InGa3S6 [Pc]
functional: r²SCAN+rVV10
ΔE_f: -0.80 eV/atom

W2Re3Os4B [P-6m2], NSP calculation
functional: r2SCAN
ΔE_f: 0.00 eV/atom

CdGaBiSe [P3m1]
functional: r²SCAN+D4
ΔE_f: -0.35 eV/atom

ErMn2 [P63/mmc]
functional: r2SCAN
ΔE_f: -0.11 eV/atom

Ba2SiAs4 [I-42d]
functional: r²SCAN+rVV10
ΔE_f: -0.92 eV/atom

LaY2P3 [P63/mmc]
functional: r²SCAN+rVV10
ΔE_f: -1.82 eV/atom

SrInRhO4 [P21/m]
functional: r2SCAN
ΔE_f: -1.88 eV/atom

Mg2FeO3 [P21/m]
functional: r²SCAN+U
ΔE_f: -2.50 eV/atom

Th3SiPON [R3m]
functional: r2SCAN
ΔE_f: -1.97 eV/atom

β-strontium cyanamide [R-3m]
functional: r2SCAN
ΔE_f: -0.98 eV/atom
lab value: SrCN2 (phase not stated): formation enthalpy -72.5 kcal/mol (298 K)

ZnWN2 [P63/mmc]
functional: r2SCAN
ΔE_f: -0.41 eV/atom

Zr2Ta6O19 [P63/mcm]
functional: r²SCAN+rVV10
ΔE_f: -3.25 eV/atom

BiICl2 [Cmcm]
functional: r²SCAN+rVV10
ΔE_f: -0.96 eV/atom

Y2IrSe5 [Cm]
functional: r²SCAN+rVV10
ΔE_f: -1.47 eV/atom

La2Nb3Sn5 [Fmmm], NSP calculation
functional: r2SCAN
ΔE_f: -0.48 eV/atom

VP2 [C2/m]
functional: r²SCAN+rVV10
ΔE_f: -0.69 eV/atom

ZnInGeN3 [P21]
functional: r2SCAN
ΔE_f: -0.21 eV/atom

Ag2WO4 [Pnnm]
functional: HSE06
ΔE_f: -1.26 eV/atom
lab value: Ag2WO4 (phase not stated): formation enthalpy -221.2 kcal/mol (298 K)

La2Co3 [Cmce]
functional: r2SCAN
ΔE_f: -0.02 eV/atom

VPt2Sb3 [P1]
functional: r²SCAN+rVV10
ΔE_f: -0.42 eV/atom

BaYGe2 [P21/c]
functional: r2SCAN
ΔE_f: -0.79 eV/atom

MgAu [I41/amd]
functional: r2SCAN
ΔE_f: -0.55 eV/atom

BiB4N4 [R-3m]
functional: vdW-DF3-opt2
ΔE_f: -1.15 eV/atom

Ti3Mn3GeSi2 [Pnma]
functional: r2SCAN
ΔE_f: -0.62 eV/atom